Calculated properties

Within rev-vdW-DF2, CH$_{2}$C(C)CH(a) → CH$_{2}$CC(a) + CH(a) on Ru(0001) precovered with 3.9 × 10¹⁴ CN/cm² (supercell area of 1.02 nm²) (remark: this method missed its lab check on clean surfaces' barriers) is found to have a transition-state energy relative to the adsorbed reactant of 0.72 eV and a transition-state destabilisation relative to the clean surface, both energies referenced to the gas (positive = less stable) of 0.49 eV.